Calculated properties

Q: What does GGA-PBEsol give for Be2ZnCdSe4 (I-4)?
A: The bulk modulus is 68 GPa.

Q: What does N12 give for Na2BaSrP2 (P-4m2)?
A: The bulk modulus is 32 GPa.

Q: What does MACE-MPA-0 (machine-learned potential) give for AuNbZr$_{2}$N (No. 123)?
A: The bulk modulus is 162 GPa.

Task: estimate the MACE-MPA-0 (machine-learned potential) result for AgAlSiS4 (I-4).
Answer: bulk modulus 41 GPa

Q: What does GGA-PBEsol give for GeHgS$_{2}$ (No. 164)?
A: The bulk modulus is 31 GPa.

Task: estimate the GGA-PBEsol result for TlCsTeSe$_{4}$ (No. 8).
Answer: bulk modulus 18 GPa

Q: What does r2SCAN meta-GGA give for Zr$_{4}$CN$_{3}$ (No. 65)?
A: The bulk modulus is 255 GPa.

Q: What does HSE06 hybrid DFT give for GaAu$_{2}$BaGe (No. 119)?
A: The bulk modulus is 62 GPa.

Q: What does SevenNet-l3i5 (machine-learned potential) give for V$_{2}$Mo$_{4}$C$_{3}$ (No. 157)?
A: The bulk modulus is 218 GPa.

Q: What does MACE-MPA-0 (machine-learned potential) give for GaCd$_{2}$AgSe$_{2}$S$_{2}$ (No. 42)?
A: The bulk modulus is 47 GPa.

Q: What does MACE-MPA-0 (machine-learned potential) give for AgPdHf$_{2}$ (No. 123)?
A: The bulk modulus is 125 GPa.

Task: estimate the PET-MAD-S 1.6 (machine-learned potential) result for SnIn$_{2}$Cu$_{2}$ (No. 164).
Answer: bulk modulus 69 GPa

Task: estimate the PET-OMAD-S (machine-learned potential) result for CuTi$_{5}$ (No. 65) (remark: doubtful: it relaxed to a cell whose proportions differ from the given one's by over 8%).
Answer: bulk modulus 108 GPa

Task: estimate the GGA-PBEsol result for InZr$_{4}$C$_{2}$Se (No. 187).
Answer: bulk modulus 143 GPa

Q: What does PET-OMAD-S (machine-learned potential) give for Sn$_{2}$In$_{2}$CdMg$_{3}$Sr$_{2}$ (No. 5)?
A: The bulk modulus is 40 GPa.

Task: estimate the DFT-LDA result for K2PbGeBr6 (R3) (remark: doubtful: it relaxed to a cell whose proportions differ from the given one's by over 8%).
Answer: bulk modulus 26 GPa